compound; space group; functional; result
monoclinic SnMo2Se5; No. 11; r2SCAN+rVV10; atomic volume 25 A^3/atom
orthorhombic NbSeO4; No. 25; r2SCAN+rVV10; "theoretical density 3.89 g/cc; decomposition energy (negative if stable) 163 meV atom⁻¹; cohesive energy of the solid 5.32 eV per atom"